otherwise H-covered Si(001)-2×1 with rebonded SB steps, reaction Ge2H6(g) → GeH3* + GeH3* (dissociative adsorption; GeH3 goes to the Ge atom and GeH3 to the Si atom) at two neighbouring rebonded atoms at a step's foot (bare Si and bare Ge), 4.73 nm² cell by r2SCAN+rVV10 (remark: this method missed its lab check on barriers; other bonds change too; the product isn't quite the equation's) → reverse reaction barrier 1.12 eV
the gas-phase reaction AlH2Et → AlHEt + H by a collision-limit estimate on ωB97M(2)//PBE0-D3(BJ) (remark: not checked against measurements) → log10 of an upper bound on the high-pressure rate constant in s⁻¹ at 200 °C -22.7, log10 of an upper bound on the high-pressure rate constant in s⁻¹ at 300 °C -15.8, log10 of an upper bound on the high-pressure rate constant in s⁻¹ at 400 °C -11.0
gas-phase dissociative attachment (e + ZrF(OH) → OH⁻ + ZrF) by ωB97M-V//ωB97X-D3(BJ) (remark: not checked against measurements; a ground state's spin is unsure) → thermodynamic energy threshold E_thr at 0 K 3.69 eV
4H-SiC, F_C defect, 4H polytype, charge 0, spin 1/2, on the quasi-cubic site of C, about Cs symmetry, nucleus: F with 1 Si at 1.65 Å, part of the defect, 2.27 Å from the atom with the most spin by PBEsol on HSE06 geometries (remark: in a test radical the isotropic part was over 25% off the all-electron value) → a_iso(¹⁹F) 133 MHz, axial component b of the fluorine-19 hyperfine interaction (A∥ = a_iso + 2b) 15.2 MHz
layered hexagonal (held flat) GaN with Gd on 25% of the cation sites, stress-free, one quasi-random Ga36Gd12N48 cell by DFT (LDA) (remark: not checked against measurements) → energy relative to the wurtzite phase 318.4 meV per formula unit
the gas-phase dissociative electron attachment e⁻ + Ta(NtBu)(NH2) → Ta(NH2) + NtBu⁻ by B2GP-PLYP-D3(BJ)//ωB97X-D3(BJ) (remark: not checked against measurements; spin-contaminated) → thermodynamic energy threshold E_thr at 0 K 5.92 eV
loss of one Cl atom from adsorbed BCl2 to the Co(0001) surface, leaving BCl* and Cl* by optB88-vdW//rev-vdW-DF2 (remark: not checked against measurements) → reaction energy with each species adsorbed separately -0.95 eV
F_i at the (131) twin in C54 TiSi2, most stable interstitial site, one solute atom per 0.73 nm², with a the shortest axis and c the longest by DFT (r2SCAN) (remark: not checked against measurements) → E_segr vs interstitial solute in bulk TiSi2 (<0 = bound) -1.00 eV
gaseous InH(NH3), name: amminehydridoindium by binary-encounter-Bethe (BEB) theory on Hartree-Fock orbitals with an ωB97M-V threshold (remark: not checked against measurements) → Maxwellian EII rate coefficient at kT_e = 2 eV 1.3e-15 m³/s, Maxwellian EII rate coefficient at kT_e = 3 eV 5.8e-15 m³/s, Maxwellian EII rate coefficient at kT_e = 5 eV 2.3e-14 m³/s, Maxwellian EII rate coefficient at kT_e = 10 eV 8.1e-14 m³/s
W (110), bare, reaction Mo(MeCp)(CO)2(NO) → O* + C8H7MoNO2* (Mo(MeCp)(CO)2(NO) = dicarbonyl(methylcyclopentadienyl)(nitrosyl)molybdenum) at a full inhibitor layer of bis(dimethylamino)dimethylsilane (bound by SiMe2(NMe2)2 → SiC4H12N* + C2H6N*; 1.3 per nm²), 1.48 nm² cell, gas at 10 Pa by transition-state theory on rev-vdW-DF2//r2SCAN+rVV10 (remark: not checked against measurements; an unconfirmed saddle; the inhibitors move aside, over an unknown barrier; with estimated vibrations) → log10 γ (γ = reaction probability per collision) at 250 °C -6.2
amorphous SiC:H dielectric whose H atomic fraction is 42% (represented by Si40C44H60), reaction Si-C + HF → Si-F + H-C of one molecule with one Si-C bond, at one 1.92 Å bond picked as typical, with the attacked Si bonded to 4 C, and the leaving C to 2 H and 2 Si at angles of 103°, 109° and 120° to the bond by r2SCAN+rVV10 (remark: the glass is a bond-switching model; the highest of 2 saddles) → ΔZPE‡ relative to the separated gas molecule and glass host 0.06 eV
rutile TiO2 with 2 Ga for Ti and 1 O vacancy in 8 formula units, lowest arrangement found, (110) film at +2% biaxial strain, space group P1, the ideal rutile cell's axes a ≤ b by r2SCAN+rVV10 (remark: not checked against measurements; for one orientation of the dopants; undoped rutile TiO2 comes out much too soft; includes local shifts around the defects) → average polar shift of Ti in the a direction 0.096 Å, mean Ti polar displacement along the b axis 0.002 Å, mean Ti polar displacement ⟨uc⟩ 0.066 Å
gas-phase reaction Ga(NiPr2)3 → GaH(NiPr2)2 + iPrN=CMe2 by PBE0-D3(BJ) → magnitude of the imaginary frequency at the transition state 659 cm^-1, RTS(C-H) for bond breaking 1.679 Å, RTS(Ga-N) for bond breaking 2.066 Å, TS Ga-H bond distance (bond being made) 1.704 Å
acetic acid adsorbed on hydroxylated bixbyite In2O3(111), with 3.4 bridging OH per nm², coverage 0.56 per nm², reacted: split into C2H3O2 (on In) and H (on O), 1 O-H bond opened by rev-vdW-DF2//r2SCAN+rVV10 (remark: not checked against measurements; other products may be lower) → ΔE_ads, reactive, from the gas phase (exothermic < 0) -1.52 eV
the reaction NbF5* + SiH3* → NbF4* + SiH3F* on Si-terminated NbSi2(10-12) by harmonic transition-state theory on optB88-vdW//rev-vdW-DF2 (remark: the same calculation in rev-vdW-DF2 missed its lab check on barriers; the saddle is only one stage's, and another may be higher; a lower path, on which other bonds change too, may exist; DFT didn't follow the whole path) → log10 of the forward rate constant in site⁻¹ s⁻¹ at 200 °C and unit coverages 4.2, log10 of the forward rate constant in site⁻¹ s⁻¹ at 300 °C and unit coverages 5.8, log10 of the forward rate constant in site⁻¹ s⁻¹ at 400 °C and unit coverages 6.9, lg(k_rev/s⁻¹) at 300 °C, site-normalised, unit coverages 0.7
a-Si3N4 with 4.3 NH2/nm² and 4.3 NH/nm², reaction N-H* + MoO2Cl2 → N-MoO2Cl* + HCl at a full inhibitor layer of acetic acid (bound by AcOH + NH2* → C2H3O2* + NH3; 4.3 per nm²), 1.16 nm² cell, gas at 10 Pa by transition-state theory on r2SCAN+rVV10 (remark: not checked against measurements; its edge-sharing tetrahedra may be unusually reactive; one patch of a glass that a learned potential made; the slab has a lower form; with estimated vibrations) → kB T² d ln k/dT for the reaction from the adsorbed state at 400 °C 1.48 eV, lg(A/s⁻¹) for the forward reaction of the adsorbed reactant, T = 400 °C 13.2, log10 of the first-order rate constant for reaction of the adsorbed species, in s⁻¹, at 400 °C 2.2, log10(k_−1/s⁻¹) for the reverse step at 400 °C 7.5, Arrhenius desorption energy E_des of the gaseous product, T = 400 °C 0.35 eV, log10 A (s⁻¹) for desorption of the gaseous product at 400 °C 15.0